Simulation summary

* Hf7N8 (hafnium nitride) (space group #2), (212) facet: the study of adsorption in HSE06+D4 (starting from r2SCAN's structures) OH adsorption energy (HSE06+D4) -1.75 eV
* GaGeSb (space group #164), neutral Ga-site vacancy (V_{Ga}), Ga-rich limit: r2SCAN+rVV10 E_form 1.96 eV
* PrMn2Ge2 (space group I4/mmm), neutral Mn vacancy: DFT-r2SCAN (remark: 4f moments left out) ΔM_tot per vacancy 4.09 Bohr magnetons
* Zr4Rh2N (zirconium rhodium nitride) (space group #227), (100) facet: DFT-PBEsol γ_surf 2.21 J/m2